* 4H-SiC (space group P63mc), O_{i} defect, 4H structure, charge state -2, defect density 1e20 cm^-3, orientationally averaged, electron-phonon scattering not included: HSE06 (partly with r2SCAN force constants) + T-matrix and Boltzmann transport (remark: the same calculation in r2SCAN missed its lab check on dopants that give free carriers; the defect's scattering is probably a little low) loss of lattice thermal conductivity (LTC) at 300 K 39 %, Δ(1/κ) at 300 K 1.4 m K/kW
* bixbyite In2O3, As_{In} defect, 1 × 10²⁰ cm⁻³ defects in the +2 charge state on S6 indium sites, excluding phonon scattering by free carriers: r2SCAN + T-matrix and Boltzmann transport (remark: this method missed its lab check on dopants that give free carriers; the defect's scattering is probably a little low) loss of lattice thermal conductivity (LTC) at 300 K 8.0 %, Δ(1/κ) at 300 K 6.4 m K/kW
* β-Ga2O3 (space group C2/m), Hf on Ga's site, octahedral Ga site, charge +1, no free-carrier scattering, 1e20 defects/cm³, averaged over directions: r2SCAN + T-matrix and Boltzmann transport (remark: this method missed its lab check on dopants that give free carriers; the defect's scattering is probably a little low; probably a little high, from the phonon mesh) loss of lattice thermal conductivity (LTC) at 300 K 22 %, Δ(1/κ) at 300 K 15 m K/kW
* wurtzite AlN (space group P63mc), Cr_{Al} defect, defect conc. 1E20/cm3, q = +1, 2 unpaired e⁻, directional avg., excl. free-carrier scattering: PBEsol (partly with r2SCAN force constants) + T-matrix and Boltzmann transport (remark: the same calculation in r2SCAN missed its lab check on dopants that give free carriers; the defect's scattering is probably a little low; leaves out scattering by the defect's spin or reorientation) loss of lattice thermal conductivity (LTC) at 300 K 40 %, Δ(1/κ) at 300 K 2.1 m K/kW
* diamond (C), Cl_{i} defect, [defect] = 1×10²⁰ cm⁻³, q = -1, ignoring scattering from mobile carriers: r2SCAN + T-matrix and Boltzmann transport (remark: this method missed its lab check on dopants that give free carriers) loss of lattice thermal conductivity (LTC) at 300 K 75 %, Δ(1/κ) at 300 K 1.3 m K/kW
* α-Al2O3 (space group R-3c), Sn on Al's site, charge +1, no free-carrier scattering, 1e20 defects/cm³, averaged over directions: HSE06 (partly with r2SCAN force constants) + T-matrix and Boltzmann transport (remark: the same calculation in r2SCAN missed its lab check on dopants that give free carriers; the defect's scattering is probably a little low) loss of lattice thermal conductivity (LTC) at 300 K 25 %, Δ(1/κ) at 300 K 8.9 m K/kW
* Ge-I, Cr_{Ge} defect, 1 × 10^20 defects per cm^3, each with charge -1 and 3 unpaired electrons, no phonon scattering by free carriers: r2SCAN + T-matrix and Boltzmann transport (remark: this method missed its lab check on dopants that give free carriers; leaves out scattering by the defect's spin or reorientation) loss of lattice thermal conductivity (LTC) at 300 K 62 %, Δ(1/κ) at 300 K 27 m K/kW
* wurtzite GaN (space group P63mc), O_{i} defect, -2 charge state, 1 × 10²⁰ defects per cm³, excluding scattering by free carriers, isotropic average: r2SCAN + T-matrix and Boltzmann transport (remark: this method missed its lab check on dopants that give free carriers; the defect's scattering is probably a little low) loss of lattice thermal conductivity (LTC) at 300 K 60 %, Δ(1/κ) at 300 K 6.1 m K/kW
* zinc-blende GaAs (space group F-43m), P_{Ga} defect, defect charge +1, spin moment 1 μB, 1×10²⁰ defects per cm³, phonon-electron scattering not included: r2SCAN + T-matrix and Boltzmann transport (remark: this method missed its lab check on dopants that give free carriers; the defect's scattering is probably a little low; leaves out scattering by the defect's spin or reorientation) loss of lattice thermal conductivity (LTC) at 300 K 59 %, Δ(1/κ) at 300 K 34 m K/kW
* ZnInGaO4 (space group R3m), vanadium substituting for Ga, ordered cell, q = +2, no phonon-electron scattering, n_def = 1e20 cm⁻³, isotropic average: HSE06 (partly with r2SCAN force constants) + T-matrix and Boltzmann transport (remark: the same calculation in r2SCAN missed its lab check on dopants that give free carriers; the defect's scattering is probably a little low; the real, disordered material conducts heat much less well; probably a little high, from the phonon mesh) loss of lattice thermal conductivity (LTC) at 300 K 11 %, Δ(1/κ) at 300 K 4.7 m K/kW
* zinc-blende AlAs, C_{Al} defect, [defect] = 1×10²⁰ cm⁻³, q = -1, ignoring scattering from mobile carriers: PBEsol (partly with r2SCAN force constants) + T-matrix and Boltzmann transport (remark: the same calculation in r2SCAN missed its lab check on dopants that give free carriers; the defect's scattering is probably a little low; from a small supercell, whose images affect the defect strongly) loss of lattice thermal conductivity (LTC) at 300 K 46 %, Δ(1/κ) at 300 K 12 m K/kW
* B4 ZnO, V_Zn, -2 charge state, 1 × 10²⁰ defects per cm³, excluding scattering by free carriers, isotropic average: HSE06 (partly with r2SCAN force constants) + T-matrix and Boltzmann transport (remark: the same calculation in r2SCAN missed its lab check on dopants that give free carriers; the defect's scattering is probably a little low; a lower structure may have been missed; this charge state may not be the stable one; rough, as an atom is too loosely held to be harmonic) loss of lattice thermal conductivity (LTC) at 300 K 52 %, Δ(1/κ) at 300 K 20 m K/kW
* zinc-blende InAs (space group F-43m), vacancy on As's site, charge +1, no free-carrier scattering, 1e20 defects/cm³: PBEsol (partly with r2SCAN force constants) + T-matrix and Boltzmann transport (remark: the same calculation in r2SCAN missed its lab check on dopants that give free carriers; the defect's scattering is probably a little low; the host's gap nearly or wholly closes in this functional; a lower structure may have been missed; this charge state may not be the stable one) loss of lattice thermal conductivity (LTC) at 300 K 67 %, Δ(1/κ) at 300 K 97 m K/kW
* ZB InP, Cl_{P} defect, [defect] = 1×10²⁰ cm⁻³, q = +2, ignoring scattering from mobile carriers: PBEsol (partly with r2SCAN force constants) + T-matrix and Boltzmann transport (remark: the same calculation in r2SCAN missed its lab check on dopants that give free carriers; the defect's scattering is probably a little low) loss of lattice thermal conductivity (LTC) at 300 K 64 %, Δ(1/κ) at 300 K 34 m K/kW
* B1 MgO, Li_{i} defect, [defect] = 1×10²⁰ cm⁻³, q = +1, ignoring scattering from mobile carriers: HSE06 (partly with r2SCAN force constants) + T-matrix and Boltzmann transport (remark: the same calculation in r2SCAN missed its lab check on dopants that give free carriers; the defect's scattering is probably a little low) loss of lattice thermal conductivity (LTC) at 300 K 21 %, Δ(1/κ) at 300 K 4.9 m K/kW
* monoclinic HfO2 (space group P21/c), B on Hf's site, charge -1, B relaxed off the site, like an interstitial beside a vacancy, no free-carrier scattering, 1e20 defects/cm³, averaged over directions: PBEsol (partly with r2SCAN force constants) + T-matrix and Boltzmann transport (remark: the same calculation in r2SCAN missed its lab check on dopants that give free carriers; the defect's scattering is probably a little low; the host's anharmonic force constants fit less well than usual) loss of lattice thermal conductivity (LTC) at 300 K 25 %, Δ(1/κ) at 300 K 26 m K/kW
* zinc-blende GaP, W_{Ga} defect, 1 × 10^20 defects per cm^3, each with charge +1 and 2 unpaired electrons, no phonon scattering by free carriers: HSE06 (partly with r2SCAN force constants) + T-matrix and Boltzmann transport (remark: the same calculation in r2SCAN missed its lab check on dopants that give free carriers; the defect's scattering is probably a little low; leaves out scattering by the defect's spin or reorientation; from a small supercell, whose images affect the defect strongly) loss of lattice thermal conductivity (LTC) at 300 K 67 %, Δ(1/κ) at 300 K 18 m K/kW